{"compound": "amorphous InGaZnO4 (cooled at 3 K/ps)", "system": "In atom (bonded to 5 O; 3.20 Å from the defect) at an O vacancy (charge 0; the missing O was bonded to 1 In and 2 Ga; nearest metals Ga at 1.5 Å, Ga at 1.7 Å, In at 2.4 Å, In at 3.2 Å and Ga at 3.6 Å)", "method": "LAK on r²SCAN geometries", "remark": "such values missed their lab check, which had only other elements; a learned potential made the glass", "¹¹⁵In quadrupole coupling C_Q (eQV_zz/h) [MHz]": -169}